LDA gives wurtzite GaN with Be on 8.33% of the cation sites and Ge on 8.33% of the cation sites (stress-free, one quasi-random Ga40Be4Ge4N48 cell, lowest unconstrained path found for polarization reversal in 48 formula units) (remark: not checked against measurements) a switching barrier of 111.7 meV per formula unit. PBEsol gives diffusion of the pair of substitutional Mg and a vacancy on Si sites along the Σ11 (113)[1-10] symmetric tilt grain boundary in fluorite NiSi2 (remark: not checked against measurements) a migration barrier (along [1-10]) of 2.09 eV, a migration barrier (along [33-2]) of 2.75 eV, a migration barrier in the easiest direction minus the bulk's of 0.84 eV and a migration barrier in the easiest direction minus the bulk's, plus the segregation energy of -0.44 eV. PBEsol ΔSCF on r2SCAN+rVV10 geometries predicts that an F atom (in C4F6; bonded to C; F-C 1.37 Å; one of 3 alike) of reacted hexafluorobutadiene (inserted into a surface Ge-Si bond) on Si$_{0.5}$Ge$_{0.5}$(100)(2×1) surface with one hydrogen atom bonded to each end of every dimer (coverage = 0.82/nm2) (remark: not checked against measurements; one random arrangement of the alloy; other products may be lower) has a core-level F 1s binding-energy shift (relative to F bonded to C in gaseous C4F6, F-C 1.31 Å) of -3.38 eV. r2SCAN on r2SCAN+rVV10 geometries predicts that a C atom (in C5HF6O2; bonded to 3 F and C; one of 2 alike) of reacted hexafluoroacetylacetone (enol) (split into C5HF6O2 (on Cu) and H (on O)) on bare Cu$_{2}$O (111) substrate (coverage = 0.81/nm2) (remark: another termination may be more stable; the surface is metastable, as it has a lower form; includes a rearrangement of the slab; other products may be lower) has a Bader charge of C (ground state) of 1.86 e. RPBE on r2SCAN+rVV10 geometries gives a shorted capacitor of polar (Pca21) Hf0.5Zr0.5O2 (001) between TaN(001) electrodes (8 cation planes thick, ordered alloy, rock-salt TaN strained to fit the film, abrupt single-domain model, polarization counted from cubic fluorite) (remark: not checked against measurements; the electrode is strained by up to 6.9%) an out-of-plane electric field in the film (negative if it opposes the polarization) of -2.4 MV/cm. r2SCAN+rVV10 with HSE06 band edges gives substitutional arsenic on the zinc site in ordered Mg$_{0.5}$Zn$_{0.5}$Se (P$\bar{4}$m2) (ordered alloy, elemental reference states for all atomic chemical potentials) (remark: not checked against measurements) a formation energy with Fermi level in mid gap of 2.81 eV and a most stable charge with Fermi level in mid gap of 1 e. RPBE gives a 4-atom Pt cluster on bare TiC(100) (unreacted with the surface) (remark: the same calculation in r2SCAN+rVV10 missed its lab check) an energy of the heaped or upright form less the flat-lying form of 0.08 eV. transition-state theory with Eckart tunneling on ωB97M-V//ωB97X-D3(BJ) predicts that the protolysis reaction Co(CH$_{2}$CHCH$_{2}$)(CO)$_{3}$(g) + (CH$_{3}$)$_{3}$CNH$_{2}$(g) → Co((CH$_{3}$)$_{3}$CNH)(CO)$_{3}$(g) + CH$_{3}$CHCH$_{2}$(g) (remark: this method missed its lab check on rates; needs a change of spin, so may be far slower) has a log10 of the reaction probability per collision (100 °C, triplet path, high-pressure limit) of -22.1, a log10 of the reaction probability per collision (200 °C, triplet path, high-pressure limit) of -18.6, a log10 of the reaction probability per collision (300 °C, triplet path, high-pressure limit) of -16.2 and a log10 of the reaction probability per collision (400 °C, triplet path, high-pressure limit) of -14.4. ωB97X-D3(BJ) predicts that the gas-phase insertion Sn(CH3)4 + SiF2 → Sn(SiF2CH3)(CH3)3 has a Sn-C distance (broken bond, in the product) of 3.76 Å, a Sn-C Mayer bond order (broken bond, in the product) of 0.00, a Sn-Si distance (new bond in the product) of 2.54 Å, a Sn-Si Mayer bond order (new bond in the product) of 0.88, a Si-C distance (new bond in the product) of 1.85 Å and a Si-C Mayer bond order (new bond in the product) of 1.13. LAK on r2SCAN geometries gives an In atom (neighbours O at 2.02, 2.02, 2.07 and 2.16 Å; nearest metal Ga at 2.99 Å; 2.36 Å from the defect) at an O vacancy (charge +2; the missing O was bonded to 2 In, 1 Ga and 1 Zn; nearest metals Zn at 2.3 Å, Ga at 2.3 Å, In at 2.4 Å, In at 2.4 Å and Zn at 3.7 Å) in a-InGaZnO$_{4}$ cooled at a rate of 3 × 10¹² K/s (remark: such values missed their lab check, which had only other elements; a learned potential made the glass) a quadrupole coupling C_Q of ¹¹⁵In of 435 MHz and a field-gradient asymmetry η of 0.26. transition-state theory with Eckart tunneling on PW6B95-D3(BJ)//ωB97X-D3(BJ) predicts that the gas-phase formation of SiCl$_{2}$F$_{2}$ and H$_{2}$ from SiHCl$_{2}$F and HF by protonolysis (remark: the same calculation in ωB97M-V missed its lab check on rates) has a log10 of the rate constant in cm³ molecule⁻¹ s⁻¹ (100 °C, high-pressure limit) of -31.6, a log10 of the rate constant in cm³ molecule⁻¹ s⁻¹ (200 °C, high-pressure limit) of -27.8, a log10 of the rate constant in cm³ molecule⁻¹ s⁻¹ (300 °C, high-pressure limit) of -25.2 and a log10 of the rate constant in cm³ molecule⁻¹ s⁻¹ (400 °C, high-pressure limit) of -23.4. r2SCAN+rVV10 gives the reaction O-SnMe(NMe2)2* + NH3 → O-SnMe(NH2)(NMe2)* + HNMe2 (co-reactant's ligand exchange; following O-H* + SnMe(NMe2)3 → O-SnMe(NMe2)2* + HNMe2; the grafted Sn is bonded to one O of the surface) on SiO$_{2}$(101) (α-cristobalite, 4.9 single silanols/nm²) (1.63 nm² surface cell) (remark: this method missed its lab check on barriers; a barrierless path may exist) an activation barrier (from the adsorbed state) of 0.26 eV, a transition-state energy (relative to the separated reactants) of -0.38 eV, a reverse barrier (from the adsorbed products) of 0.65 eV and an overall barrier (largest rise from any state to a later one, desorption included) of 1.02 eV. ωB97M-V/SMD//B3LYP-D4 predicts that the aqueous oxidation of the Si-Sn bond of SiH3-SnH3 (a cluster model of SiGeSn) by HO2⁻ (3 further explicit waters, etchant at 1 mol/L, multistep oxidation) (remark: this method missed its lab check; no saddle was found, so a constrained structure stands in for it; in ωB97M-V/SMD it lies below a neighboring minimum, so is no barrier from that side) has a Gibbs energy of the second transition state relative to the separated reactants (Si-Sn breaks, 25 °C) of 17.2 kJ/mol. HSE06 on r2SCAN+rVV10 geometries predicts that polar orthorhombic (Pca21) ZrO2 with La on 6.25% of the cation sites and F on 3.12% of the anion sites (stress-free, one quasi-random Zr30La2O62F2 cell, uniform polarization reversal with the polar and spacer layers swapping roles) has a calculated band gap (at the transition state) of 5.71 eV. HSE06 predicts that N_O with added H near the a-SiO$_{2}$/a-InGaZnO$_{4}$ interface (1.3 angstroms inside the InGaZnO$_{4}$ (amorphous) from interface 1) (remark: one site in one model; the passivant doesn't stay bonded at the defect; its depth differs with its charge) has a net spin moment (charge state +2) of 0.00 μB. r2SCAN+rVV10 predicts that a Ti atom (in C9H21O3Ti; bonded to 3 O, and to 2 O of the surface) of the adsorbed product of the step Ti(OiPr)4 → Ti(OiPr)3* + OiPr* on pristine ($\bar{1}$11) facet of m-HfO$_{2}$ (coverage = 0.76/nm2) (remark: the product may have lower forms) has a shortest bond length Ti-O of 1.78 Å, a longest bond length Ti-O of 1.96 Å, a shortest bond length Ti-O (to the surface) of 1.84 Å, a longest bond length Ti-O (to the surface) of 2.14 Å and a height above the adsorbate-free surface's top heavy atom of 1.0 Å. PBE0-D3(BJ)//ωB97X-D3(BJ) gives the gas-phase formation of Ru(CH$_{3}$O)$_{2}$F$_{3}$ and HF from Ru(CH$_{3}$O)F$_{4}$ and CH$_{3}$OH by protonolysis (remark: the same calculation in ωB97M-V missed its lab check on activation energies; the saddle lies below the separated products; spin-contaminated) an activation enthalpy at 298 K (from separated reactants, doublet path) of -22.1 kJ/mol. RPBE//rev-vdW-DF2 predicts that the reaction AlCpI2* → AlI2* + (Cp)* on Al/Cu-terminated η2-CuAl(001) (axes b < c < a) (remark: this method puts whole depositions too far uphill; an adsorbate's ring lies on the surface, and has nearly left its metal) has a reaction energy (each species adsorbed separately) of -0.02 eV. r2SCAN+rVV10 predicts that the removal of one surface atom as AlBr3(g) on hydroxylated α-Al$_{2}$O$_{3}$(0001) (15.3 μ-OH nm⁻²) after Br-for-OH substitution at 5.1 nm⁻² (surface unit cell of 1.37 nm²) (remark: not checked against measurements; a rebuilt layer, which a real surface needn't reach; an upper bound) has a removal energy (at the easiest site found, with any ligands taken from the surface) of 2.62 eV. r2SCAN predicts that an In atom (neighbours O at 2.07, 2.09, 2.12, 2.27 and 2.28 Å; nearest metal Ga at 2.97 Å; 3.85 Å from the defect) at an O vacancy holding one H (charge 0; as H on metal; the missing O was bonded to 1 In and 2 Ga; nearest metals Ga at 1.7 Å, In at 2.2 Å, Ga at 2.9 Å, Ga at 3.2 Å and Ga at 3.6 Å) in amorphous 1:4:1 indium-gallium-zinc oxide (remark: a learned potential made the glass; it may ionize in a larger cell; this form is never the stable one in HSE06) has a net s spin on the atom (in its PAW sphere) of 0.004 electrons, a net p spin on the atom (in its PAW sphere) of 0.000 electrons and a net d spin on the atom (in its PAW sphere) of 0.000 electrons. HISS gives an O vacancy with added 2 H near the interface of SiO2 on Si(001) (model 2) (located in Si, interface 1 at a distance of 0.8 Å) (remark: one site in one model; not checked against measurements) a passivation reaction energy (negative if exothermic) exchanging atoms with H2 molecules (Fermi level at mid-gap of Si) of -0.16 eV. rev-vdW-DF2 on r2SCAN+rVV10 geometries gives one H2O molecule in amorphous GeSe (at one cell's lowest site, centred 2.92 Å from the nearest atom of the undisturbed glass, closest contact H to Se 2.56 Å) (remark: not checked against measurements; a learned potential made the glass) a solution energy (from the free gas, negative if bound) of -0.46 eV. r2SCAN on r2SCAN+rVV10 geometries gives a surface Ge atom (bonded to 3 Ge, and to Si of the adsorbate; 0.5 Å below the adsorbate-free surface's top heavy atom; one of 2 alike) beside the adsorbed product of the step Si2Cl6 → SiCl3* + SiCl3* (SiCl3 = trichlorosilyl) on bare Ge(100), with buckled dimers (p(2×2)) (coverage 0.78 per nm²) (remark: the product may have lower forms) a Bader charge of Ge (ground state) of -0.06 e, a Bader charge of Ge (with the core hole, counting its charge) of -0.53 e and a range of the initial-state Ge 3d5/2 shifts over the like atoms (highest less lowest) of 0.19 eV. r2SCAN ΔSCF gives the oxygen vacancy complexed with substitutional lanthanum on the zirconium site in ordered Hf$_{0.5}$Zr$_{0.5}$O$_{2}$ (Pc) (polar orthorhombic phase, Hf and Zr in alternate (001) planes, charge -1, on the O site with 2 Zr at 2.04 to 2.16 Å and 1 Hf at 2.13 Å, atom: Hf with 6 O at 2.05 to 2.26 Å, 2.2 Å from the defect) (remark: such values missed their lab check, which had only other elements; the frozen core may make Hf's shifts 10 to 20% too large) a core-level Hf 4f binding-energy shift (relative to the perfect crystal) of -1.07 eV, an initial-state part of the Hf 4f shift (relative to the perfect crystal) of -0.47 eV and a final-state (screening) part of the Hf 4f shift (relative to the perfect crystal) of -0.60 eV. rev-vdW-DF2 predicts that the band of the symmetric C-H stretch of CH2 bonded to C and Ru (one mode per cell) at the reacting site after the step Pt(MeCp)Me3 → C9H15Pt* + H* (Pt(MeCp)Me3 dissociates at a C-H bond of the ring's methyl) on bare Ru(0001) (1.0 nm² cell) (remark: such values missed their lab check in r2SCAN+rVV10; the product may have lower forms) has a harmonic wavenumber of 2964 cm-1. HISS gives interstitial H near the interface of non-crystalline SiO$_{2}$ on β-Ga$_{2}$O$_{3}$($\bar{2}$01) (0.1 Å into the β-Ga2O3 from interface 2, bonded to 1 O at charge +1, bonded to 1 Ga at charge -1) (remark: one site in one model; a metastable level in HSE06; the H stays a proton, with its electrons on the stack's own atoms; its depth differs with its charge; the same calculation in HSE06 missed its lab check) a transition level above valence band of β-Ga2O3 (0/-1) of 3.46 eV. r2SCAN gives an O atom (bonded to 2 Ga and 1 Zn; 3.88 Å from the defect) at interstitial H (charge -1; as H on metal; nearest metals Ga at 1.7 Å, Ga at 1.8 Å, Ga at 2.8 Å, Ga at 3.0 Å and Ga at 3.6 Å) in a-Ga-Zn-O (cation ratio Ga:Zn = 5:1) (remark: not checked against measurements; a learned potential made the glass; usually not the lowest form at this charge; includes a lasting rearrangement of the glass; without the cell's charged background, about 0.2 eV higher per unit of positive charge; with the core hole its sign may differ) an initial-state O 1s binding-energy shift (relative to its element's mean in the defect-free film) of -0.35 eV and an initial-state O 1s binding-energy shift (relative to the same atom without the defect) of -0.19 eV. r2SCAN+rVV10 predicts that a near-interface Si dangling bond backed by three Si, HfO$_{2}$ on Si(001) (0.7 Å into the Si from interface 2, the lower (001) face of Si against HfO2, total charge 0, reaction: Si• + H2S → Si-SH + H) (remark: one path at one site in one model; the released atom ends up bonded, not free; the reactants have a lower arrangement; not checked against measurements) has a reaction energy (final less initial state) of -0.77 eV. r2SCAN+rVV10 gives a free-standing (001) film of 2 cation layers cut from tetragonal (P42/nmc) ZrO2 (indexed on a 3.6 × 3.6 × 5.2 Å cell, with 2 H2O taken up on each face per 26 Å² cell) (remark: not checked against measurements; it may have no barrier to the lower form; sensitive to the arrangement of H; only metastable) a mean bond length of O bound to 2 cations (at the face with the lower vacuum level) of 2.06 Å, a mean Bader charge of O bound to 2 cations (at the face with the lower vacuum level) of -1.29 e, a mean bond length of O bound to 4 cations (at the face with the lower vacuum level) of 2.21 Å, a mean Bader charge of O bound to 4 cations (at the face with the lower vacuum level) of -1.34 e, a mean bond length of OH bound to 2 cations (at the face with the lower vacuum level) of 2.25 Å and a mean Bader charge of OH bound to 2 cations (at the face with the lower vacuum level) of -0.70 e. all-electron r2SCAN ΔSCF on r2SCAN+rVV10 geometries predicts that an N atom (bonded to N) of gaseous nitrous oxide (N2O) (isolated molecule) has a core-level N 1s binding-energy shift (relative to N bonded to 3 H in gaseous NH3) of 2.99 eV. r2SCAN+rVV10 gives the reaction B2H6(g) → BH3* + BH3(g) (dissociative adsorption) at the two atoms of one dimer (bare Si and bare Si) on H-passivated Si$_{0.25}$Ge$_{0.75}$(001)-2×1, except at the reaction site, pseudomorphic to Si with −3.0% in-plane strain (surface cell area 2.36 nm²) (remark: not checked against measurements; one random arrangement of the alloy) an adsorption energy before reaction (negative if bound) of -0.29 eV and a reaction energy (from the separated reactants to the separated products) of -0.07 eV. rev-vdW-DF2 predicts that chd adsorbed on Mo(110) precovered with 2.3 (EtCp) per nm² (1.75 nm² cell, chd: 1,3-cyclohexadiene) has a shortest bond from adsorbate C to surface Mo of 2.21 Å, a shortest bond from adsorbate H to surface Mo of 2.05 Å and a longest C-C bond length within the adsorbate of 1.53 Å.